DFT results

According to LDA, the monoclinic CuAu4Pd3(010) surface (space group #12) (4.0-Å-thick slab) has a calculated band gap of 0.00 eV. At the r2SCAN level, monoclinic Zn2CaRb2SeS3 (space group #8) shows an elastic Debye temperature of 255.0 K.